Q: What does B3PW91 give for CsH<sub>3</sub>Cu<sub>2</sub>S<sub>2</sub>O<sub>10</sub> (C2/m) (remark: doubtful: the k-points may have missed a band edge, or a crossing of bands)?
A: The calculated smallest direct gap is 0.936 eV.